tetragonal Hf3ZrN4 (space group P4/mmm), V_Zr[0] center, relative to the pure elements, supercell of 32 atoms | DFT (PBE) | E_form 2.23 eV
Ga3AlAs4 (space group P3m1), neutral Al-on-As antisite (site 4 of 4), 32-atom cell, from the pure elements | MACE-MPA-0 (machine-learned potential) | E_form 1.69 eV
NbWS4 (space group P-6m2), neutral H interstitial, 24-atom cell, from the pure elements | PET-MAD-S 1.6 (machine-learned potential) (remark: doubtful: it includes the strain energy of another functional's geometry) | E_form -0.11 eV
KNaI2 (space group R-3m), neutral K-on-Na antisite, 28-atom cell, from the pure elements | SevenNet-l3i5+D3(BJ) (machine-learned potential) | E_form -0.40 eV
monoclinic HfZr2TiO8 (space group Cm), V_O[0] center (site 7 of 8), relative to the pure elements, supercell of 36 atoms | DFT (PBEsol) | E_form 6.08 eV
monoclinic TaMoSe4 (space group Cm), V_Se[0] center (site 2 of 4), relative to the pure elements, supercell of 36 atoms | rVV10 | E_form 2.69 eV
trigonal YSc2N3 (space group P-3m1), V_Sc[0] center (site 2 of 3), relative to the pure elements, supercell of 36 atoms | optB86b-vdW (remark: doubtful: it includes the strain energy of another functional's geometry) | E_form 9.83 eV
orthorhombic ZrSi2 (space group Cmcm), B_i[0] center, 30-atom host supercell, Si-rich regime | DFT (PBEsol) | E_form 2.45 eV
rhombohedral BeGePAs (space group R3m), V_Be[0] center, relative to the pure elements, supercell of 28 atoms | DFT (PBEsol) | E_form 2.18 eV
trigonal Ge4SnC3 (space group P3m1), V_Sn[0] center, relative to the pure elements, supercell of 32 atoms | AM05 (remark: doubtful: it includes the strain energy of another functional's geometry) | E_form 3.62 eV
InGaN2 (space group P3m1), neutral N vacancy (next to 1 Ga and 3 In), 32-atom cell, from the pure elements | PET-OMat-S (machine-learned potential) | E_form 1.06 eV
cubic GeC7 (space group P-43m), V_Ge[0] center, 64-atom host supercell, Ge-rich regime | MACE-MPA-0 (machine-learned potential) | E_form -0.01 eV